- Pt(111) with one fcc-bound O atom per four top-layer Pt atoms (2×2 periodicity), surface Pt atom (bonded to 9 Pt, and to C of the adsorbate; 1.1 Å below the adsorbate-free surface's top heavy atom) beside the adsorbed product of the step Ru(dmbd)(CO)3 → Ru(dmbd)(CO)2* + CO* (dmbd = 2,3-dimethylbutadiene), at a coverage of 0.94/nm²: r2SCAN+rVV10 (remark: the program warned about the relaxation's electronic state; the product may have lower forms) shortest Pt–Pt bond 2.78 angstrom, largest bond length d(Pt–Pt) 2.87 angstrom, bond length between surface Pt and adsorbate C 1.84 angstrom